α-SnO (P4/nmm), N on O's site next to a vacancy of O, charge +1 | r2SCAN | Bader charge of Sn (one atom 3.4 Å from the defect's centre): 1.25 e | Bader charge of O (one atom 3.7 Å from the defect's centre): -1.31 e | Bader charge of O (one atom 4.1 Å from the defect's centre): -1.31 e | Bader charge of O (one atom 4.8 Å from the defect's centre): -1.31 e | Bader charge of O (mean over 2 atoms 4.9 Å from the defect's centre): -1.31 e | Bader charge of Sn (one atom 4.9 Å from the defect's centre): 1.31 e
surface reaction CH3CH2OH(ads) → CH3CHOH(ads) + H(ads) on Cp-covered Rh(111) (1.9 Cp nm⁻²), 1.57 nm² cell | RPBE//rev-vdW-DF2 | reverse activation barrier from the separately adsorbed products: 0.56 eV
non-crystalline In–Ga–Zn oxide with [In]:[Ga]:[Zn] = 2:1:1, O atom (bonded to 2 In, 1 Ga and 1 Zn; 2.71 Å from the defect) at interstitial H (charge -1; as a hydroxyl; nearest metals Ga at 2.4 Å, In at 2.5 Å, Ga at 2.7 Å, Zn at 2.7 Å and In at 2.7 Å) | LAK on r2SCAN geometries (remark: such values missed their lab check; a learned potential made the glass; metals trap two of the electrons, and in HSE06 such forms are almost never as stable as charge +1; includes a lasting rearrangement of the glass) | quadrupole coupling C_Q of ¹⁷O: 1.80 MHz
the fourth transition state in the aqueous cleavage of the Ge-O bond of GeF3-OSi(OH)3 (a cluster model of a silicate of Ge) by HCl, 3 further explicit waters, etchant at 1 mol/L, its parts already together, associative path; at this point: H transfer | ωB97M-V/SMD//B3LYP-D4 | Ge-O Wiberg bond order (bond to the leaving group): 0.30 | intrinsic atomic orbital charge on the central Ge: 1.69 e | intrinsic atomic orbital charge on the leaving O: -0.81 e
gaseous IF7, name: iodine heptafluoride | G0W0@ωB97X-D3(BJ)//ωB97X-D3(BJ) (remark: not checked against measurements) | binding energy of occupied level 8 (counted from the highest, with levels of like energy grouped): 21.1 eV | binding energy of occupied level 9 (counted from the highest, with levels of like energy grouped): 21.7 eV | binding energy of occupied level 10 (counted from the highest, with levels of like energy grouped): 26.6 eV | binding energy of occupied level 11 (counted from the highest, with levels of like energy grouped): 37.2 eV | binding energy of occupied level 12 (counted from the highest, with levels of like energy grouped): 38.8 eV | binding energy of occupied level 13 (counted from the highest, with levels of like energy grouped): 40.0 eV
reaction WH2Cp2* + H* → WH2(Cp)* + CpH* on W(110) | harmonic transition-state theory on rev-vdW-DF2 (remark: this method missed its lab check on barriers; an adsorbate's ring lies on the surface, and has nearly left its metal; the saddle is only one stage's, and another may be higher; the barrier may be far too high, as the path may not begin at the reactant's lowest pose; DFT didn't follow the whole path) | log10 of the forward rate constant in s⁻¹ (200 °C, per site at unit coverages): -3.0 | log10 of the forward rate constant in s⁻¹ (300 °C, per site at unit coverages): -0.2 | log10 of the forward rate constant in s⁻¹ (400 °C, per site at unit coverages): 1.7
wurtzite AlN (P63mc), Y_Al–V_N center, charge +1, atom: Y with 4 N at 2.15 to 2.85 Å, part of the defect | r2SCAN (remark: leaves out electrons in basins with no nucleus) | Bader charge of Y (ground state): 1.84 e
non-crystalline In–Ga–Zn oxide with [In]:[Ga]:[Zn] = 1:4:1, In atom (neighbours O at 2.10, 2.14, 2.14 and 2.18 Å; H at 1.90 Å; nearest metal Ga at 3.20 Å; 1.9 Å from the defect) at interstitial H (charge -1; as H on metal; nearest metals In at 1.9 Å, In at 2.1 Å, Ga at 2.8 Å, In at 3.0 Å and Ga at 3.0 Å) | HSE06 on r2SCAN geometries (remark: such values missed their lab check, which had only other elements; a learned potential made the glass; usually not the lowest form at this charge) | quadrupole coupling C_Q of ¹¹⁵In: 230 MHz | field-gradient asymmetry η: 0.31
H transfer to the surface (SiH3N(CH3)2* → SiH2N(CH3)2* + H*) on the Si-terminated NbSi2(10-12) slab with a preadsorbed I layer of 5.2 atoms nm⁻², 1.53 nm² cell | rev-vdW-DF2 (remark: this method missed its lab check on clean surfaces' barriers; the surface itself rearranges; the layer rearranges into a higher form than its reference, and a lower one may exist; any barrier to entering the layer is left out; no saddle, as the path falls straight to the products) | energy of the proposed path's top relative to the gas-phase reactant: -0.53 eV
amorphous HfSiO4 network, reaction Hf-O + CH3OH → Hf-OCH3 + H-O of one molecule with one Hf-O bond, at one 1.98 Å bond picked for a low transition state, with the attacked Hf bonded to 6 O, and the leaving O to 1 Si and 1 Hf at an angle of 142° to the bond | transition-state theory on r2SCAN+rVV10 (remark: not checked against measurements; a learned potential made the glass; other bonds change too; may be several orders of magnitude too high; the search is unsure in glasses with a metal; the attacked bond doesn't fully break; a higher saddle may lie on the way; no tunnelling or back reaction) | log10 of the rate constant in s⁻¹ (once the molecule is beside the bond, 25 °C): 8.3 | log10 of the rate per bond in s⁻¹ (in equilibrium with the gas at 1 bar, 25 °C): 8.3
MgO (Fm-3m), Sc on Mg's site next to Ti on Mg's site, charge 0, spin 3/2, about C2v symmetry, nucleus: Ti with 6 O at 2.17 to 2.23 Å, part of the defect and with the most spin | PBEsol on HSE06 geometries | net spin on the atom (in its Voronoi cell): 1.837 electrons
unsupported ultrathin film of rutile-phase GeO2 (P42/mnm) consisting of 6 cation planes parallel to (101), 2×1 cell, with 1 × (3 O replaced by 2 N) on each face per 46 Å² cell | PBEsol on r2SCAN+rVV10 geometries (remark: not checked against measurements) | surface energy (mean of both faces, relative to the crystal and free NH3 and H2O at 0 K): 2.2 J/m² | energy relative to the bulk rutile (P42/mnm) phase and free NH3 and H2O at 0 K: 520.2 meV per cation | energy change from the bare film (per 3 O replaced by 2 N, taking up NH3 and giving off H2O, negative if favorable): 1.595 eV | magnitude of the difference between its faces' vacuum levels: 0.00 eV
gaseous IrCp(C2Me2), name: (2-butyne)(cyclopentadienyl)iridium | binary-encounter-Bethe (BEB) theory on G0W0 levels//ωB97X-D3(BJ) (remark: not checked against measurements) | electron-impact ionization rate coefficient (Maxwellian electrons, kT = 2 eV): 2e-15 m³/s | electron-impact ionization rate coefficient (Maxwellian electrons, kT = 3 eV): 1.2e-14 m³/s | electron-impact ionization rate coefficient (Maxwellian electrons, kT = 5 eV): 5.8e-14 m³/s | electron-impact ionization rate coefficient (Maxwellian electrons, kT = 10 eV): 2.5e-13 m³/s
hydroxylated anatase TiO2(001), with 4.7 terminal OH per nm², C atom (bonded to 3 H and C; C-C 1.49 Å) of intact adsorbed acetylacetone (enol), coverage 0.78 per nm² | PBEsol ΔSCF on r2SCAN+rVV10 geometries (remark: not checked against measurements; the real surface's full reconstruction is left out) | core-level C 1s binding-energy shift (relative to C bonded to 3 H and C in gaseous Hacac, 1.50 Å from its heavy neighbour): -0.51 eV
Ni3Si (Pm-3m), L12 structure, in shear on (111) along [11-2], other stresses relaxed | r2SCAN (remark: past the first instability in r2SCAN) | distance between the Ni-Si neighbours that the load stretches most (at 7% shear strain): 2.529 Å | distance between the Ni-Si neighbours that the load stretches most (at 10.5% shear strain): 2.573 Å | distance between the Ni-Si neighbours that the load stretches most (at 14% shear strain): 2.620 Å | distance between the Ni-Si neighbours that the load stretches most (at 14.9% shear strain): 2.633 Å | distance between the Ni-Si neighbours that the load stretches most (at 15.8% shear strain): 2.645 Å | distance between the Ni-Si neighbours that the load stretches most (at 17.5% shear strain): 2.670 Å
α-cristobalite SiO2(101) with 4.9 single silanols per nm², band of the O-H stretch of OH bonded to Si (one mode per cell) at the reacting site after the step Mg-O-H* + HfCl4 → Mg-O-HfCl3* + HCl (earlier: MgCp2 binds at O-H and loses Cp as CpH, then H2O replaces the grafted group's Cp with OH, releasing CpH), 1.6 nm² cell | r2SCAN+rVV10 (remark: the product may have lower forms) | mean length of the stretching bonds: 0.960 Å | Cartesian force constant between the bond's two atoms (along the bond): 50.4 eV/Å²